Computed values

HISS run on interstitial C near the interface of SiO2 on 4H-SiC(11-20), 6.3 Å into the 4H-SiC from interface 2, bonded to 1 C + 2 Si at charge +2, bonded to 1 C + 3 Si at charge -2 (remark: one site in one model; shallow levels aren't counted) finished: stable charge state at the VBM of 4H-SiC = 2 e, q(E_F = E_C), 4H-SiC = -2 e